compound & symmetry & case & functional & remark & electron effective mass [electron masses] \\
\hline
kutnohorite CaMnC$_{2}$O$_{6}$ & - & in the unit cell of CaMgC$_{2}$O$_{6}$ & GGA-PBEsol & - & 1.67 \\
tetragonal Ca$_{2}$BiNbO$_{6}$ & #87 & - & mBJ & - & 0.68 \\
tetragonal LaTeCl & #129 & under uniaxial strain of -1.2% in the [110] direction & AM05 & - & 0.40 \\
Zn2TiGeO6 & R3 & - & PBEsol+U & doubtful & 0.45 \\